First-principles data

initially bare CoSi2(111), ending in a Si-Co-Si trilayer, after adsorbing 12.8 S per nm², 1.10 nm² cell
functional: r²SCAN+rVV10
remark: a rebuilt layer, which a real surface needn't reach; from a provisional projection
mean S-Co ICOHP (added S bonded to 1 Co and 2 Si, with at least one of those over 0.6 Å above it): -1.62 eV
mean S-Co bond order ICOBI (added S bonded to 1 Co and 2 Si, with at least one of those over 0.6 Å above it): 0.25
mean S-Si ICOHP (added S bonded to 1 Co and 2 Si, with at least one of those over 0.6 Å above it): -5.79 eV
mean S-Si bond order ICOBI (added S bonded to 1 Co and 2 Si, with at least one of those over 0.6 Å above it): 0.78